First-principles data

Al₃BN₄ in P4̄2m, Al-site Be (Be_Al) (site 2 of 2), +2.4% biaxial strain in the (001) plane, 1/12 doping by r2SCAN (remark: doubtful: the moment doesn't fit the electron count, so bands are partly filled on this k-mesh) -> net spin moment of the cell 0.791 μB, largest spin moment on one atom 0.105 μB